{"compound": "RbGdTe4", "space_group": "P4/nbm, no. 125", "system": "zirconium substituting for gadolinium, 1 out of 4", "method": "DFT-PBEsol", "unit-cell parameter a [Å]": 6.734, "lattice constant c [Å]": 9.021, "average bond length at the dopant site (8 nearest neighbors) [Å]": 3.000, "atomic volume change ΔΩ/Ω0 [%]": -1.392}
{"compound": "W2NiB2", "space_group": "Immm, no. 71", "system": "aluminum substituting for boron, 1 out of 14", "method": "DFT-r2SCAN", "unit-cell parameter a [Å]": 3.217, "unit-cell parameter b [Å]": 4.576, "lattice constant c [Å]": 7.125, "⟨dNN⟩ at the dopant site [Å]": 2.119, "atomic volume change ΔΩ/Ω0 [%]": 2.503}